We ran EAM (force field) on TiPtCoCu in P21/m and found that its bulk modulus is 159 GPa. When calcium on the barium site (Ca(Ba)) in Ba2Au3SnSb4 in C222, #21 (1-in-6 replacement) is calculated with r2SCAN+rVV10 (remark: doubtful: it includes the strain energy of another functional's geometry), the substitution energy is 1.3 eV. When a neutral indium vacancy (V(In)) in ordered Nb2In0.5Ga0.5C in P-6m2, #187 (32-site supercell, all Δμ = 0 relative to the elemental phases) is calculated with TM (remark: doubtful: it includes the strain energy of another functional's geometry), the defect formation energy is 2.8 eV. When a neutral scandium vacancy (V(Sc)) (3-fold site) in Sc3C2Sb in P63/mmc, #194 (36-site supercell, all Δμ = 0 relative to the elemental phases) is calculated with DFT-PBEsol, the defect formation energy is 6.0 eV. When a neutral molybdenum vacancy (V(Mo)) (site 3 of 3) in ordered W0.5Mo1.5N in P-4m2, #115 (24-site supercell, all Δμ = 0 relative to the elemental phases) is calculated with mBEEF (remark: doubtful: it includes the strain energy of another functional's geometry), the defect formation energy is 0.8 eV. When a free-standing 2D crystal of HfPt2S3Se3 in Cm, #8 (3 layers thick) is calculated with r2SCAN+rVV10 (remark: doubtful), the ionization potential is 5.8 eV. When C15 LaCo2 is calculated with PBEsol+SOC, the net moment is 0.4 μB per atom. We ran r2SCAN+D3(BJ) on Si substituting for Sb in Li3SbS3 in R-3 (1 in 4) and found that its net spin moment of the cell is 1 μB and its largest spin moment on one atom is 0.266 μB. We ran sX-LDA on the (010) Ga3AlBAs5 surface in Cm, #8 (slab thickness = 7.7 Å) and found that its calculated band gap is 1.3 eV. When Fe4Pt3Co in P-1 is calculated with HSE12s, the density of states within about 0.4 eV of the Fermi level is 0.311 states/eV per atom, the spin polarisation near the Fermi level is -46.88 % and the largest spin moment on one atom is 3.577 μB. When indium on the silicon site (In(Si)) in Fe-langasite Sr3Fe3Si2NbO14 (1-in-6 replacement) is calculated with DFT-r2SCAN (remark: not the ground state), the lattice constant a is 8.290 Å, the lattice constant c is 5.173 Å, the mean distance from the doped site to its 4 nearest neighbours is 2.044 Å and the change in volume per atom is -0.022 %. When the (110) ordered FeGe0.5Si0.5 surface in P4/mmm, #123 (slab thickness = 9.9 Å) is calculated with DFT (LDA) (remark: doubtful: it includes the strain energy of another functional's geometry), the surface energy is 1.8 J/m².